DFT results

According to DFT-LDA, Ca,Ta-codoped polar orthorhombic ZrO<sub>2</sub> (Pca2₁) with 3.12% Ca and 6.25% Ta on the cation sites (unstressed, a single quasi-random Zr<sub>29</sub>Ta<sub>2</sub>CaO<sub>64</sub> supercell, uniform P reversal in which polar and spacer layers trade places) (remark: not checked against measurements) has an energy of the reversed state relative to the start, with the dopants left in place of 0.3 meV per formula unit and a spontaneous polarization (half the charge switched along c) of 56.6 μC/cm².